{"formula": "LaAu2Pb2", "sg": "I4/mmm", "xc": "DFT (PBEsol)", "remark": "without LO-TO splitting", "top zone-centre optical mode [cm⁻¹]": 145}